Computed values

## the gas-phase dissociation ZrF2Cl⁺ → ZrFCl + F⁺
ωB97M-V//ωB97X-D3(BJ) results
remark: not checked against measurements
dissociation energy at 0 K: 16.42 eV

## gas-phase dissociative electron attachment e⁻ + TiCpF → TiCp⁻ + F
r2SCAN-D4//ωB97X-D3(BJ) results
remark: not checked against measurements; a ground state's spin is unsure; an electronic state is unsure
thermochemical reaction threshold ΔE(0 K): 6.40 eV

## an isolated pair of neutral Kr and Ba atoms, lowest electronic state found, relative to the separate atoms
scalar-relativistic r2SCAN results
remark: not checked against measurements
energy relative to the separated atoms at R = 1.4 Å: 66.36 eV
energy relative to the separated atoms at R = 1.5 Å: 48.17 eV
energy relative to the separated atoms at R = 1.6 Å: 35.00 eV
energy relative to the separated atoms at R = 1.8 Å: 18.32 eV
energy relative to the separated atoms at R = 2 Å: 9.616 eV
energy relative to the separated atoms at R = 2.2 Å: 4.995 eV

## hydrogen-terminated Si(001)-2×1 surface, in-plane strain −1.5% (positive = tensile), reaction Si2H6(g) + H* → SiH3* + SiH4(g) (exchange with a surface group; the molecule's Si atom gives one of its own H atoms to the leaving group, and takes the surface's) at a surface Si atom, A = 2.29 nm² per surface cell
r2SCAN+rVV10 results
zero-point energy correction to the activation energy from the adsorbed state: -0.05 eV
zero-point vibrational contribution to the energy of the activated complex, relative to the separated reactants: -0.01 eV
ZPE(adsorbed state before reaction) − ZPE(separated reactants): 0.04 eV
ZPE correction to the reaction energy, separated reactants → separated products: -0.01 eV

## gaseous Co(CO)(NO)(NCMe), name: (acetonitrile)(carbonyl)(nitrosyl)cobalt
PBE0-D3(BJ)//ωB97X-D3(BJ) results
remark: not checked against measurements; the ion is at best metastable
EA_adiab: 0.51 eV
VDE of the anion: 0.70 eV

## gas-phase reaction MoO2Br2 + cyclo[NHSiH2NHSiH2] → MoO2(NHSiH2NHSiH2Br)Br, second reactant: a molecular model of a silazane ring of two Si; surface modeled: silicon nitride
PW6B95-D3(BJ)//ωB97X-D3(BJ) results
remark: not checked against measurements; the new group bends back onto the metal, which a surface may not allow; a structure keeps a stray imaginary mode
ΔH of reaction at 298 K: -95.2 kJ/mol

## amorphous InGaZnO4, Ga atom (bonded to 4 O at 1.80 to 1.85 Å) (the higher in coupling of 2 such), defect-free, quenched sample 5
HSE06 on r2SCAN geometries results
remark: such values missed their lab check; a learned potential made the glass
⁷¹Ga NMR quadrupolar coupling parameter C_Q: 15.1 MHz

## clean (111) facet of Cu, 1,2,4-triazole adsorbed, cell footprint 0.88 nm², gas pressure set to 10 Pa
transition-state theory on r2SCAN+rVV10 results
log10 θ_eq of the intact molecule at 250 °C, neglecting reactions: -3.8

## gaseous CH2tBu, name: neopentyl radical
r2SCAN-D4//ωB97X-D3(BJ) results
remark: not checked against measurements
ionisation energy (vertical): 8.29 eV
adiabatic ionization energy (rearranged cation): 6.47 eV
VDE of the anion: 0.37 eV

## gas-phase dissociative ionization e⁻ + HfEt(NMe2)3 → HfEt(NMe2)2⁺ (rearranged) + NMe2 + 2 e⁻
ωB97M-V//ωB97X-D3(BJ) results
remark: not checked against measurements
thermochemical reaction threshold ΔE(0 K): 9.54 eV

## reaction ReO3Br(g) + e⁻ → ReO3⁺(g) + Br⁻(g) + e⁻
r2SCAN-D4//ωB97X-D3(BJ) results
remark: not checked against measurements
thermochemical reaction threshold ΔE(0 K): 10.95 eV

## gaseous InF3(SMe2), name: (dimethyl sulfide)trifluoroindium
ωB97X-D3(BJ) results
shortest centre–ligand In–F bond distance: 1.952 Å
max. central atom-ligand distance d(In-F): 1.967 Å
d(In–S): 2.550 Å
smallest F–In–F bond angle: 114 degrees
∠(F–In–F)_max: 121 degrees
smallest F–In–S bond angle: 93 degrees

## acidic hydrolysis of [B(OH)2F-F]⁻ at the B-F bond by H3O⁺(aq), dissociative reaction path, 1 M etchant, 3 added explicit waters
ωB97M-V/C-PCM//B3LYP-D4 results
remark: this method missed its lab check
activation free energy at 25 °C (largest rise from the reactants or any earlier minimum): 48.7 kJ/mol
log₁₀(k_TST/s⁻¹) per bond (25 °C, [etchant] = 1 M): 4.3

## anatase TiO2 co-doped with 1 Dy and 1 Ta on Ti sites per 8 formula units, lowest-energy config. found, stress σ = 0, s.g. P1
r2SCAN+rVV10 results
remark: not checked against measurements
max. O displacement from ideal site: 0.55 Å

## fluorinated monoclinic HfO2(-111) surface at a F coverage of 18.3 nm⁻², reaction Hf* + 4 F* + 2 HNMe2(g) → Hf vacancy + HfF2(NMe2)2(g) + 2 HF(g) at a top Hf atom (originally bonded to already come out onto the surface, 6.3 Å from its site, and has 6 F), 1.31 nm² supercell with the surface rebuilt
HSE06-D3(BJ)//r2SCAN+rVV10 results
remark: r2SCAN+rVV10 missed its lab check on which materials etch; the surface has many rebuilt forms, and lower ones may exist; the surface is metastable, as it has a lower form
overall reaction energy per atom removed: 4.78 eV

## Al(CH3)2 adsorbed on the Ru(0001) surface
rev-vdW-DF2 results
remark: some starts fell apart, so it may be short-lived
shortest Al-Ru distance (adsorbate Al, surface Ru): 2.56 Å
shortest C-Ru distance (adsorbate C, surface Ru): 2.29 Å
longest Al-C bond length in the adsorbate: 2.23 Å
longest C-H bond length in the adsorbate: 1.11 Å

## gas-phase reaction GeMe2(OH)2 → GeMe2(OH) + OH
a collision-limit estimate on ωB97M(2)//PBE0-D3(BJ) results
remark: not checked against measurements
log10 of an upper bound on the high-pressure rate constant in s⁻¹ at 200 °C: -31.9
log10 of an upper bound on the high-pressure rate constant in s⁻¹ at 300 °C: -23.1
log10 of an upper bound on the high-pressure rate constant in s⁻¹ at 400 °C: -17.0

## the gas-phase dissociative electron attachment e⁻ + HNO3 → NO2⁻ + OH, parent molecule: nitric acid
PBE0-D3(BJ)//ωB97X-D3(BJ) results
remark: not checked against measurements
thermochemical reaction threshold ΔE(0 K): 0.05 eV

## Cu in place of Ni at the Σ = 7 (321) symmetric tilt grain boundary (tilt axis [-111]) in CsCl-type NiAl, solute coverage of one atom per 0.92 nm²
GGA-PBEsol results
remark: not checked against measurements
solute-induced change in the work of separation per solute atom in the Rice-Wang model, solute staying where cleavage leaves it (negative = embrittling): 0.12 eV

## borosilicate glass with four B for every 15 Si, containing one interstitial Al atom, charge state +3, E_F at midgap, averaged over the lowest-energy site of each cell
r2SCAN+rVV10 on r2SCAN geometries results
remark: not checked against measurements; the glass is a bond-switching model
heat of solution relative to bulk Al: 4.47 eV
E_sol vs. isolated Al atom: 0.74 eV

## gaseous NbO2⁻, singlet, anion of: niobium dioxide
PBE0-D3(BJ)//ωB97X-D3(BJ) results
S–T gap E_triplet − E_singlet (without ZPVE): 0.15 eV

## the reaction Mo(OH)Cl4* + H* → MoCl4* + H2O* on Mo(110)
RPBE//rev-vdW-DF2 results
remark: only an estimate, as no saddle converged
activation energy E_a (reference: reactants adsorbed separately): 0.88 eV

## Pt2Si (diplatinum silicide) (I4/mmm, #139)
TASK results
remark: not checked against measurements
(ρ₀λ)_a, constant mean free path: 16.5 ×10⁻¹⁶ Ω m²
product of bulk resistivity and electron mean free path for current along c, with constant mean free path: 6.41 ×10⁻¹⁶ Ω m²
ρλ averaged over directions at constant λ: 10.8 ×10⁻¹⁶ Ω m²

## a-In–Ga–Zn–O with cation ratio In:Ga:Zn = 3:1:2, O atom (bonded to 3 Ga; 2.81 Å from the defect) at an O vacancy (charge 0; the missing O was bonded to 2 In and 1 Ga; nearest metals Ga at 1.5 Å, In at 1.8 Å, In at 2.5 Å, Ga at 3.4 Å and Zn at 3.5 Å)
r²SCAN results
remark: not checked against measurements; a learned potential made the glass; with the core hole its sign may differ
initial-state O 1s core-level binding energy shift relative to the O average in the defect-free film: 0.69 eV
initial-state ΔBE(O 1s) vs. the same atom without the defect: -0.12 eV